DFT results

CuC₂N₃ [No. 62] (biaxial ε_∥ = -1%, (001) plane) was studied in DFT (r2SCAN), where its calculated E_gap equals 2.87 eV.

Within DFT (r2SCAN), Li3NbS3Se [R3m] (remark: doubtful) is found to have a direction-averaged hole mass m_h (harmonic mean) of 2.125 m_0.

Within hybrid DFT (HSE06), ordered Rb₁.₅KLi₀.₅P [No. 166] (remark: doubtful) is found to have a direction-averaged hole mass m_h (harmonic mean) of 1.669 m_0.

Pt3Ni5Ge3Si5 [Cm] (at 9 GPa) was studied in HISS, where its calculated E_gap equals 0.00 eV.

Within DFT (r2SCAN), ordered Cd₀.₈₇₅Zn₀.₁₂₅S₀.₇₅Se₀.₂₅ [No. 156] is found to have a formation energy per atom of -0.79 eV per atom.

Within vdW-DF2, ordered PdTe₀.₅Se₁.₅ [No. 7] (biaxial ε_∥ = -0.75%, (010) plane) is found to have a density of electronic states g(E) within roughly 0.4 eV on either side of the Fermi level of 0.579 states/eV per atom.

Within WC, NiTaNb₂W₄ [No. 12] is found to have a density of electronic states g(E) within roughly 0.2 eV on either side of the Fermi level of 0.826 states/eV per atom.

Within PET-OMat-S (machine-learned potential), Ti3Ni2Zn [P4/mmm] is found to have a volume of 14.2 Å³ per atom.

Within DFT-LDA, BaZn2Bi2 [P-3m1] is found to have a density of electronic states g(E) within roughly 0.2 eV on either side of the Fermi level of 0.094 states/eV per atom.

Within rVV10, C₁₆H₂₈CuN₂O₂ [No. 15] (-2.25% biaxial strain in (100), no Poisson relaxation) is found to have a net spin moment of 0.02 μB per atom.

CaTiPb₂O₆ [No. 216] was studied in hybrid DFT (HSE06), where its electron effective mass m* equals 0.36 m_0.

Within SevenNet-l3i5 (machine-learned potential), ordered NaTa₀.₂₅Nb₀.₇₅N₂ [No. 81] is found to have a bulk elastic modulus of 69 GPa.

Lu₂NiGa [No. 123] was studied in MACE-MPA-0 (machine-learned potential), where its bulk elastic modulus equals 85 GPa.

Within MACE-MPA-0 (machine-learned potential), Ag₅Al₆ [No. 71] (remark: doubtful: it relaxed to a cell whose proportions differ from the given one's by over 8%) is found to have a polycrystalline shear modulus in the Voigt-Reuss-Hill approximation of 14.97 GPa, a VRH Young's modulus of 42.12 GPa, a Voigt-Reuss-Hill Poisson ratio ν_VRH of 0.407, a polycrystalline longitudinal elastic wave velocity v_l of 3.965 km/s, a polycrystalline shear wave velocity of 1.568 km/s and a θ_D from elastic constants of 204.2 K.

Within HSE12s, pyrochlore Lu₂V₂O₇ (in the ferromagnetic phase) is found to have a net spin moment of 0.18 μB per atom. In the lab, Lu2V2O7 (pyrochlore, Fd-3m) shows a saturation moment per atom of 0.169 μB (4.2 K).

C2H3CuClN [P21/m] (on the lattice of C2H3AuClN) was studied in HSE06+BSE, where its binding energy of the lowest zero-momentum exciton equals 1.813 eV, its lowest optically allowed excitonic transition energy equals 2.654 eV, its strong-absorption edge at α = 10 × 10⁴ cm⁻¹ equals 2.638 eV, its R(589 nm) equals 10.78 % and its real refractive index (589 nm) equals 1.978.